{"compound": "rutile SnO2", "space_group": "P42/mnm", "system": "C on O's site, charge +2", "method": "r2SCAN", "remark": "the vacancy's electrons may be shared out unevenly", "atoms-in-molecules (AIM) charge of one tin atom 0.8 Å from the defect's center [e]": 1.40, "mean QTAIM charge q(O) of 2 atoms 2.1 Å from the centre of the defect [e]": -1.27, "atoms-in-molecules (AIM) charge of one oxygen atom 2.3 Å from the defect's center [e]": -1.27, "mean QTAIM charge q(O) of 2 atoms 2.6 Å from the centre of the defect [e]": -1.26, "atoms-in-molecules (AIM) charge of one tin atom 3.1 Å from the defect's center [e]": 2.56, "atoms-in-molecules (AIM) charge of one tin atom 3.2 Å from the defect's center [e]": 2.42}
{"compound": "gas-phase ion-pair formation e⁻ + NsBu2 → CH3CH2CHNCH(CH3)CH2CH3⁺ + CH3⁻ + e⁻", "system": "parent molecule: di-sec-butylaminyl radical", "method": "PBE0-D3(BJ)//ωB97X-D3(BJ)", "remark": "not checked against measurements", "thermodynamic threshold (T = 0 K) [eV]": 9.13}
{"compound": "HF* dissociation into F* and H* on CO-covered Ru(0001) (CO coverage 3.9 nm⁻²)", "system": "simulation cell of 1.02 nm² in the surface plane", "method": "optB88-vdW//rev-vdW-DF2", "remark": "the same calculation in rev-vdW-DF2 missed its lab check on clean surfaces' barriers", "activation energy from the adsorbed reactant [eV]": 0.54, "reverse activation barrier from the separately adsorbed products [eV]": 1.14}
{"compound": "amorphous Ga-Zn oxide (Ga:Zn = 1:1)", "system": "Zn atom (neighbours O at 1.93, 2.00 and 2.02 Å; H at 1.96 Å; nearest metal Ga at 2.92 Å; 1.96 Å from the defect) at an O vacancy holding one H (charge 0; as H on metal; the missing O was bonded to 2 Ga and 1 Zn; nearest metals Ga at 1.8 Å, Zn at 2.0 Å, Ga at 2.9 Å, Zn at 3.0 Å and Zn at 3.1 Å)", "method": "r2SCAN", "remark": "not checked against measurements; a learned potential made the glass; the isotropic part lacks core polarization; this form is never the stable one in HSE06", "contact hyperfine coupling to the Zn-67 nucleus [MHz]": 83.5, "smallest-magnitude principal value of the ⁶⁷Zn hyperfine tensor [MHz]": 75.1, "principal ⁶⁷Zn hyperfine coupling constant of intermediate magnitude [MHz]": 82.1, "largest-magnitude principal component of the zinc-67 hyperfine interaction [MHz]": 93.3}
{"compound": "Rh(hfac)(CO)2 adsorbed on Rh(111)", "system": "hfac: hexafluoroacetylacetonate", "method": "rev-vdW-DF2", "maximum C-C bond length within the adsorbate [Å]": 1.54, "maximum C–F bond distance in the adsorbate [Å]": 1.36}
{"compound": "gas-phase dissociative electron attachment e⁻ + AlH2Et → AlHEt + H⁻", "method": "B2GP-PLYP-D3(BJ)//ωB97X-D3(BJ)", "remark": "not checked against measurements", "thermodynamic threshold (T = 0 K) [eV]": 3.00}
{"compound": "SiGe (F-43m) with Sn on 1.56% of the Si sites (3.7×10²⁰ cm⁻³)", "system": "ordered alloy, periodic array of neutral dopants, at the undoped r2SCAN lattice, no spin-orbit coupling", "method": "TASK on r2SCAN geometries", "remark": "not checked against measurements", "number of free carriers per dopant atom in the host bands": 0.00}
{"compound": "isolated slab with 8 metal-atom layers built from bulk ferroelectric Pca21 HfO2 in the (011) orientation", "system": "polarization along c, H2O adsorbed on both sides, 5 per side per 37 Å² surface cell", "method": "r2SCAN+rVV10", "remark": "this method missed its lab check; includes the effect of the field from its faces' net charge; rough, as the bare film leaves this phase", "ΔE_ads per H2O vs. the bare slab (exothermic if negative) [eV]": -1.120}
{"compound": "reaction SiI3CH2CHCH2* → CH2CHCH2* + SiI3* on Si-terminated IrSi(011) (axes b < a < c)", "method": "RPBE//rev-vdW-DF2", "TS energy vs. gas-phase reactant [eV]": 0.89}
{"compound": "α-quartz SiO2(0001) slab with a geminal hydroxyl coverage of 9.7 OH/nm²", "system": "ordered monolayer of the aminosilane C16H37NSi (O-H* + R-SiMe2(NMe2) → O-SiMe2R* + HNMe2, R = dodecyl), 1.95 molecules/nm², 2 per cell", "method": "rev-vdW-DF2", "remark": "this kind of calculation missed its lab check; such changes were mostly too negative", "work function shift ΔΦ on coating (vacuum-level step, excluding band bending) [eV]": -0.89}
{"compound": "bond scission of adsorbed CH3CH2CH2C that gives CH3CH2CHC* and H* on cobalt (0001)", "method": "rev-vdW-DF2", "remark": "this method missed its lab check", "activation energy from the adsorbed reactant [eV]": 0.53}
{"compound": "one nitrogen atom incorporated on the ruthenium sublattice of RuAl at 1.3 Å below the aluminum-terminated (100) face", "system": "N displaced from the lattice site after relaxation", "method": "r2SCAN+rVV10 on rescaled rev-vdW-DF2 geometries", "remark": "the same calculation in rev-vdW-DF2 missed its lab check on pure metals", "E_form(N_Ru) with respect to NH3(g) − 3/2 H2(g) and solid Ru [eV]": 1.31, "ΔE_seg (this site minus the equivalent site at 4.3 Å depth) [eV]": -1.84}
{"compound": "wurtzite GaN with 25% Nd on the cation sublattice", "system": "cell and ions relaxed to zero stress, single Ga36Nd12N48 SQS cell", "method": "r2SCAN", "remark": "not checked against measurements", "lattice parameter a [Å]": 3.372, "unit-cell dimension along the c axis [Å]": 5.380}
{"compound": "c-BN", "system": "interstitial phosphorus atom", "method": "r2SCAN with HSE06 band edges", "remark": "a lower state may be missing; a further charge may be stable; the guest may have taken a host atom's site", "highest stable defect charge state [e]": 3}
{"compound": "second transition state in the aqueous oxidation of the Si-Si bond of Si(SiH3)F2-SiH3 (a cluster model of silicon) by H2SO5", "system": "3 further explicit waters, etchant at 1 mol/L, its parts already together, multistep oxidation; at this point: Si-O forms, Si-Si breaks, O-O breaks and H transfer", "method": "ωB97M-V/SMD//B3LYP-D4", "Wiberg bond index of the Si–Si bond to the leaving group": 0.76, "intrinsic atomic orbital partial charge on the central silicon atom [e]": 1.23, "IAO-derived partial atomic charge on the Si being displaced [e]": 0.34}
{"compound": "pair of neutral Li and V atoms in vacuum", "system": "lowest electronic state found, interaction energy divided by the bare nuclear Coulomb repulsion", "method": "scalar-relativistic r2SCAN", "remark": "not checked against measurements", "interatomic screening function at 0.3 Å separation": 0.210, "interatomic screening function at 0.35 Å separation": 0.168, "interatomic screening function at 0.4 Å separation": 0.136, "interatomic screening function at 0.45 Å separation": 0.111}
{"compound": "reaction Ta(NH3)* → Ta* + NH3* on N-terminated ε-TaN(10-11)", "method": "harmonic transition-state theory on optB88-vdW//rev-vdW-DF2", "remark": "the same calculation in rev-vdW-DF2 missed its lab check on barriers", "log₁₀ of the forward rate constant k_f (s⁻¹) at 200 °C": 0.7, "log₁₀ of the forward rate constant k_f (s⁻¹) at 300 °C": 2.6, "log₁₀ of the forward rate constant k_f (s⁻¹) at 400 °C": 4.0, "lg(k_rev/s⁻¹) at 300 °C, site-normalised, unit coverages": 2.9}
{"compound": "β-Ga2O3", "space_group": "C2/m", "system": "Cu on Ga's site, in its lowest form at each charge", "method": "HSE06", "remark": "not checked against measurements", "(0/-) defect level above the top of the valence band [eV]": 2.06, "pressure coefficient of the (0/-1) transition level relative to the valence band maximum [meV/GPa]": 25, "pressure coefficient of the depth of the (0/-1) charge transition level below the conduction band edge [meV/GPa]": 21}
{"compound": "SiH2(NEt2)2 adsorbed on β-Si3N4(0001) with 6.0 OH and 6.0 NH per nm²", "system": "molecularly adsorbed at 0.67 per nm²", "method": "r2SCAN+rVV10", "remark": "not checked against measurements; the surface is metastable, as it has a lower form", "electronic adsorption energy ΔE_ads, exothermic negative [eV]": -0.89}
{"compound": "clean (100) surface of TiN", "system": "MoCl5 adsorbed on a full inhibitor layer of 3-hexyne (bound by hexyne → C6H9* + ½ H2; 2.8 per nm²), less one molecule per cell,, surface cell area 1.78 nm², p = 10 Pa", "method": "transition-state theory on r2SCAN+rVV10", "remark": "not checked against measurements; its electronic state is in doubt; with estimated vibrations", "log10 of the equilibrium fractional coverage by the intact molecule at 400 °C, ignoring reactions": 0.0}
{"compound": "hcp Ru(0001) / P63/mmc Al3Ir(11-20) junction", "system": "stacking from bottom to top, 17:2 coincidence cell, strain ≤ 2.5%, close-packed rows rotated by 9° from one crystal to the next", "method": "RPBE", "remark": "the same calculation in r2SCAN missed its lab check; an idealized interface", "work of adhesion between bottom Ru and top Al3Ir [J m⁻²]": 3.44}
{"compound": "bond scission of adsorbed NH2N that gives NH2* and N* on molybdenum (321)", "method": "rev-vdW-DF2", "remark": "this method missed its lab check", "activation energy from the adsorbed reactant [eV]": 0.49}
{"compound": "amorphous 5:1:6 indium-gallium-zinc oxide", "system": "O atom (bonded to 3 In and 1 Zn; 2.72 Å from the defect) at an O vacancy holding two H (charge 0; as two H on metals; the missing O was bonded to 1 In and 3 Zn; nearest metals Zn at 1.9 Å, Zn at 1.9 Å, In at 2.1 Å, Zn at 2.2 Å and In at 3.6 Å)", "method": "r2SCAN", "remark": "such values missed their lab check; a learned potential made the glass", "C_Q(¹⁷O) [MHz]": -1.46, "electric-field-gradient (EFG) asymmetry η": 0.80}
{"compound": "PF* → F* + P* on Al/Rh-terminated RhAl(110)", "method": "rev-vdW-DF2", "remark": "this method missed its lab check; the path may rise further; only an estimate, as no saddle converged", "activation energy from the adsorbed reactant [eV]": 0.22}